First-principles data

Task: estimate the RPBE on r2SCAN geometries result for vacancy-mediated migration of Pd in zirconium [P6₃/mmc] (on Zr's site, paired with a vacancy of Zr) (remark: the same calculation in r2SCAN missed its lab check on differences between solutes).
Answer: activation energy of diffusion with equilibrium vacancies 2.67 eV and diffusion activation energy at constant vacancy concentration 0.61 eV

Task: estimate the RPBE on r2SCAN geometries result for Ta migration by the vacancy mechanism in RuSi [Pm-3m] (on Si's site, paired with a vacancy of Si, rich limits set by the pure elements or spontaneous vacancies, ignoring other compounds) (remark: the same calculation in r2SCAN missed its lab check; may not be converged with the cell's size; diffusion in real samples may be far faster).
Answer: activation energy of diffusion with equilibrium vacancies, Ru-rich 3.75 eV and activation energy of diffusion with equilibrium vacancies, Si-rich 4.22 eV

Q: What does RPBE on r2SCAN geometries give for In migration by the vacancy mechanism in NiSi2 [Fm-3m] (on Si's site, paired with a vacancy of Si, rich limits set by the pure elements or spontaneous vacancies, ignoring other compounds) (remark: the same calculation in r2SCAN missed its lab check; an upper bound; diffusion in real samples may be far faster)?
A: The activation energy of diffusion with equilibrium vacancies, Ni-rich is 1.16 eV and the activation energy of diffusion with equilibrium vacancies, Si-rich is 1.63 eV.

Q: What does optB86b-vdW on r2SCAN geometries give for vacancy-mediated migration of K in tantalum nitride [P-6m2] (on Ta's site, paired with a vacancy of Ta, rich limits set by the pure elements or spontaneous vacancies, ignoring other compounds) (remark: the same calculation in r2SCAN missed its lab check; a structure wasn't relaxed in its final electronic state; diffusion in real samples may be far faster)?
A: The activation energy of diffusion with equilibrium vacancies, Ta-rich is 6.40 eV and the activation energy of diffusion with equilibrium vacancies, N-rich is 3.73 eV.

Q: What does r2SCAN meta-GGA give for vacancy-mediated migration of Ag in tungsten [Pm-3n] (on W's site, paired with a vacancy of W) (remark: this method missed its lab check on differences between solutes)?
A: The activation energy of diffusion with equilibrium vacancies is 6.52 eV and the diffusion activation energy at constant vacancy concentration is 2.76 eV.

Q: What does PBEsol on r2SCAN geometries give for vacancy-mediated migration of Re in Ru₂Al₃ [I4/mmm] (on Al's site, paired with a vacancy of Al, rich limits set by the pure elements or spontaneous vacancies, ignoring other compounds) (remark: the same calculation in r2SCAN missed its lab check; diffusion in real samples may be far faster)?
A: The activation energy of diffusion with equilibrium vacancies, Ru-rich is 2.81 eV and the activation energy of diffusion with equilibrium vacancies, Al-rich is 3.92 eV.

Task: estimate the r2SCAN meta-GGA result for vacancy-mediated migration of K in trinickel silicide [Pm-3m] (on Ni's site, paired with a vacancy of Ni, rich limits set by the pure elements or spontaneous vacancies, ignoring other compounds) (remark: this method missed its lab check; diffusion in real samples may be far faster).
Answer: activation energy of diffusion with equilibrium vacancies, Ni-rich 2.07 eV and activation energy of diffusion with equilibrium vacancies, Si-rich 1.49 eV

Q: What does RPBE on r2SCAN geometries give for vacancy-mediated migration of Sc in tungsten disilicide [I4/mmm] (on W's site, paired with a vacancy of W, rich limits set by the pure elements or spontaneous vacancies, ignoring other compounds) (remark: the same calculation in r2SCAN missed its lab check; may not be converged with the cell's size; an upper bound; diffusion in real samples may be far faster)?
A: The activation energy of diffusion with equilibrium vacancies, W-rich is 9.10 eV and the activation energy of diffusion with equilibrium vacancies, Si-rich is 8.19 eV.

Q: What does r2SCAN meta-GGA give for vacancy-mediated migration of Rh in Ni₂Al₃ [P-3m1] (on Al's site, paired with a vacancy of Al, rich limits set by the pure elements or spontaneous vacancies, ignoring other compounds) (remark: this method missed its lab check; diffusion in real samples may be far faster)?
A: The activation energy of diffusion with equilibrium vacancies, Ni-rich is 3.16 eV and the activation energy of diffusion with equilibrium vacancies, Al-rich is 4.23 eV.

Q: What does PBEsol on r2SCAN geometries give for vacancy-mediated migration of Na in dinickel silicide [Pnma] (on Ni's site, paired with a vacancy of Ni, axes b < a < c, rich limits set by the pure elements or spontaneous vacancies, ignoring other compounds) (remark: the same calculation in r2SCAN missed its lab check; diffusion in real samples may be far faster)?
A: The activation energy of diffusion with equilibrium vacancies, Ni-rich is 2.52 eV and the activation energy of diffusion with equilibrium vacancies, Si-rich is 1.58 eV.

Q: What does r2SCAN meta-GGA give for vacancy-mediated migration of Li in titanium diboride [P6/mmm] (on Ti's site, paired with a vacancy of Ti, rich limits set by the pure elements or spontaneous vacancies, ignoring other compounds) (remark: this method missed its lab check; may not be converged with the cell's size; diffusion in real samples may be far faster)?
A: The activation energy of diffusion with equilibrium vacancies, Ti-rich is 10.62 eV and the activation energy of diffusion with equilibrium vacancies, B-rich is 7.26 eV.

Task: estimate the PBEsol on r2SCAN geometries result for vacancy-mediated migration of Sb in copper dialuminide [I4/mcm] (on Al's site, paired with a vacancy of Al, rich limits set by the pure elements or spontaneous vacancies, ignoring other compounds) (remark: the same calculation in r2SCAN missed its lab check; an upper bound; diffusion in real samples may be far faster).
Answer: activation energy of diffusion with equilibrium vacancies, Cu-rich 1.71 eV and activation energy of diffusion with equilibrium vacancies, Al-rich 1.98 eV

Task: estimate the r2SCAN meta-GGA result for Fe migration by the vacancy mechanism in TiTaN2 [I41/amd] (an ordered alloy, on N's site, paired with a vacancy of N) (remark: this method missed its lab check; diffusion in real samples may be far faster).
Answer: diffusion activation energy at the equilibrium vacancy concentration, N₂ reference 4.14 eV

Q: What does PBEsol on r2SCAN geometries give for Bi migration by the vacancy mechanism in Mo3Si [Pm-3n] (on Mo's site, paired with a vacancy of Mo, rich limits set by the pure elements or spontaneous vacancies, ignoring other compounds) (remark: the same calculation in r2SCAN missed its lab check; an upper bound; diffusion in real samples may be far faster)?
A: The activation energy of diffusion with equilibrium vacancies, Mo-rich is 3.80 eV and the activation energy of diffusion with equilibrium vacancies, Si-rich is 3.30 eV.

Q: What does r2SCAN meta-GGA give for vacancy-mediated migration of In in RuTi [Pm-3m] (on Ru's site, paired with a vacancy of Ru, rich limits set by the pure elements or spontaneous vacancies, ignoring other compounds) (remark: this method missed its lab check; a structure wasn't relaxed in its final electronic state; an upper bound; diffusion in real samples may be far faster)?
A: The activation energy of diffusion with equilibrium vacancies, Ru-rich is 7.01 eV and the activation energy of diffusion with equilibrium vacancies, Ti-rich is 5.32 eV.

Q: What does PBEsol on r2SCAN geometries give for vacancy-mediated migration of Rh in hafnium nitride [Fm-3m] (on N's site, paired with a vacancy of N, rich limits set by the pure elements or spontaneous vacancies, ignoring other compounds) (remark: the same calculation in r2SCAN missed its lab check; diffusion in real samples may be far faster)?
A: The activation energy of diffusion with equilibrium vacancies, Hf-rich is 3.30 eV and the activation energy of diffusion with equilibrium vacancies, N-rich is 5.20 eV.

Q: What does RPBE on r2SCAN geometries give for Cd migration by the vacancy mechanism in OsAl [Pm-3m] (on Os's site, paired with a vacancy of Os, rich limits set by the pure elements or spontaneous vacancies, ignoring other compounds) (remark: the same calculation in r2SCAN missed its lab check; an upper bound; diffusion in real samples may be far faster)?
A: The activation energy of diffusion with equilibrium vacancies, Os-rich is 3.86 eV and the activation energy of diffusion with equilibrium vacancies, Al-rich is 3.14 eV.

Task: estimate the PBEsol on r2SCAN geometries result for Hf migration by the vacancy mechanism in IrSi [Pnma] (on Ir's site, paired with a vacancy of Ir, axes b < a < c, rich limits set by the pure elements or spontaneous vacancies, ignoring other compounds) (remark: the same calculation in r2SCAN missed its lab check; diffusion in real samples may be far faster).
Answer: activation energy of diffusion with equilibrium vacancies, Ir-rich 4.47 eV and activation energy of diffusion with equilibrium vacancies, Si-rich 3.01 eV